r²SCAN+rVV10 gives polar orthorhombic (Pca21) ZrO2 with Si on 3.12% of the cation sites and Sn on 3.12% of the cation sites (stress-free, one quasi-random Zr30SiSnO64 cell) an average Bader charge of Si of 3.29 e, an average Bader charge of Zr of 2.69 e, an average Bader charge of Sn of 2.60 e and an average Bader charge of O of -1.35 e.